Computed values

crystal & space group & system & experimental value & functional & result \\
\hline
face-centered cubic Ni & - & - & a = 3.52 Å (fcc, 298 K), density = 8.9 g/cm³ (fibre) & GGA-PBEsol & cell parameter a 3.462 Å; D$_{calc}$ 9.396 g/cm3; mean nearest-neighbour distance 2.448 Å; shortest interatomic distance involving Ni 2.448 Å \\
T2-V$_{5}$B$_{2}$Si & - & +2% biaxial strain in the (001) plane & - & WC & N(E) within ~0.4 eV of E$_{F}$ 0.516 states/eV per atom \\
Pt$_{5}$HgP & #123 & +3.6% biaxial strain in the (001) plane, other dimensions held & - & GGA-PBE & mean nearest-neighbour distance 2.619 Å; minimum first-shell coordination distance d$_{min}$ of Pt 2.503 Å; largest Pt–ligand distance in the first coordination shell 3.007 Å \\
MoSSe & #187 & +1% uniaxial strain along [0001] & - & DFT-LDA & volume per atom 18.4 Å³ per atom \\